Calculated properties

Calculations on monoclinic Hf<sub>2</sub>(PO<sub>4</sub>)<sub>2</sub>(SeO<sub>4</sub>) (Pc) with r2SCAN+rVV10 yield a magnetic moment of 0.00 μB/atom.
With r²SCAN, we obtain for trigonal intermetallic TaCo<sub>3</sub>Ga<sub>2</sub> (P-3m1) a shear modulus of 96 GPa and a Young's modulus of 248 GPa.